DFT results

Task: estimate the PBEsol on r2SCAN geometries result for the (0001) I3 (T2) stacking fault in InAs (P6₃mc, no. 186).
Answer: step in an electron's potential energy across the fault (going towards the cation face) -0.016 eV

Q: What does r2SCAN meta-GGA give for SrPt₂Cd₄ (P4₂/mnm, no. 136) (r2SCAN structure)?
A: The ballistic conductance per area (across the (001) plane) is 0.533 ×10¹⁵ S/m², the ballistic conductance per area (across the (100) plane) is 0.428 ×10¹⁵ S/m², the ballistic conductance per area (across the (110) plane) is 0.455 ×10¹⁵ S/m², the ballistic conductance per area (across the (101) plane) is 0.551 ×10¹⁵ S/m² and the ballistic conductance per area (across the (111) plane) is 0.547 ×10¹⁵ S/m².